formula & space group & system & lab value & method & remark & result \\
\hline
SiTe2 & P4_12_12, tetragonal & - & - & DFT-r2SCAN & - & formation energy 0.0 eV/atom \\
YNiAu & P2_1/c, monoclinic & - & - & r2SCAN+rVV10 & - & density of states within about 0.4 eV of the Fermi level 0.628 states/eV per atom \\
BaNCOI & Pnma & Si substituting for C, 1 in 8 & - & DFT-r2SCAN & - & substitution energy 0.8 eV \\
Ta4Mo2RuCo & R-3m, rhombohedral & vanadium-on-Mo substitution, substitution level 1/8 & - & DFT-r2SCAN & doubtful & lattice constant a 4.469 Å; lattice constant c 21.91 Å; mean distance from the doped site to its 8 nearest neighbours 2.722 Å; change in volume per atom -0.538 % \\
SrAuP & P2_13, cubic & - & - & r2SCAN-L & - & calculated band gap 0.7 eV \\
BiNbO4 & C2/c, monoclinic & W-on-Nb substitution (WNb), substitution level 1/4 & undoped BiNbO4 (phase not stated): band gap = 3.5 eV & DFT (LDA) & doubtful: the moment doesn't fit the electron count, so bands are partly filled on this k-mesh & calculated widest gap near the Fermi level 2.230 eV; calculated gap between filled and empty levels 0.000 eV \\
Cs2CuAuCl2Br4 & I4/mmm, tetragonal & - & - & DFT-PBEsol & - & formation energy -1.1 eV/atom \\
MgScAg2F7 & Imm2, orthorhombic & Br-on-F substitution (BrF) (site 1 of 6), substitution level 1/28 & - & DFT-HSE06 & - & calculated widest gap near the Fermi level 3.559 eV; calculated gap between filled and empty levels 3.559 eV \\
TiAl (0001) surface & R-3m, rhombohedral & slab thickness = 9.1 Å & - & HISS & - & density of states within about 0.2 eV of the Fermi level 0.253 states/eV per atom \\
RhMnNi2Se8 & C2/m, monoclinic & - & - & DFT-PBEsol & not the ground state & magnetic moment 0.2 μB/atom \\
L12 Au3Cu & - & vanadium-on-Au substitution, substitution level 1/24 & - & DFT-r2SCAN & - & lattice constant a 4.006 Å; mean distance from the doped site to its 12 nearest neighbours 2.797 Å; change in volume per atom -0.436 % \\
Ba3ScHf2O9 & P-3m1, trigonal & neutral vacant Ba site (VBa) (site 1 of 2), 30-atom simulation cell & - & DFT-r2SCAN & - & density of states within about 0.4 eV of the Fermi level 0.795 states/eV per atom \\
Lu2V2SeO7 & P1, triclinic & far configuration & - & DD-RSH-CAM & - & calculated widest gap near the Fermi level 3.001 eV; calculated gap between filled and empty levels 3.001 eV \\
hcp Mg & - & Sn substitutional (SnMg), substitution level 1/36 & - & DFT-r2SCAN & - & density of states within about 0.4 eV of the Fermi level 0.348 states/eV per atom \\
Ga6AlBN4As4 & P1, triclinic & - & - & DFT-r2SCAN & - & mean distance from Al to its nearest neighbour 1.857 Å \\
RuSn2 & I4/mcm, tetragonal & - & - & DFT-PBEsol & - & density of states within about 0.4 eV of the Fermi level 0.665 states/eV per atom \\